* Ag3Cu5O4 (space group C2): GGA-PBEsol harmonic mean of the directional hole effective masses 0.435 mₑ
* RuFe (space group Pm-3m): revPBE volume 13.4 Å³/atom
* AlAuSb4O12 (space group P2/m): AM05 (remark: doubtful) N(E) within ~0.4 eV of EF 0.098 states/eV per atom
* elpasolite (dipotassium sodium hexafluoroaluminate), under biaxial strain of -2.25% in the (111) plane: r²SCAN lowest optical phonon frequency at Γ (imaginary shown as negative) 58.33 cm-1, mean clamped-ion dielectric constant 1.964, long-wavelength index of refraction (isotropic average) 1.401, birefringence (ne − no) 0.000 [experiment: unstrained K2NaAlF6 (elpasolite, Fm-3m): refractive index = 1.376 (at 589 nm)]
* ZnSiPAs (space group R3m), biaxially strained by -3% in the (0001) plane, cell otherwise fixed: GGA-PBEsol (remark: doubtful: it includes the strain energy of another functional's geometry) strain energy -1.740 meV per atom
* AlGaAg2O4 (space group P-6m2), under biaxial strain of -0.8% in the (10-10) plane: GGA-PBE lattice parameter c 24.69 angstrom, calculated density 6.621 g/cm3, average nearest-neighbour interatomic distance 2.005 angstrom, shortest Ag–X distance (X in the first shell) 2.101 angstrom, distance from Ag to its farthest first-shell neighbor 2.106 angstrom, ε⊥ (normal to the (10-10) plane) 0.494 %
* MnYSi (space group P4/nmm): LDA magnetic moment per atom 0.64 μB per atom
* TiCuTlN2 (space group P-4m2): PET-MAD-S 1.6 (machine-learned potential) ΔHf -0.41 eV per atom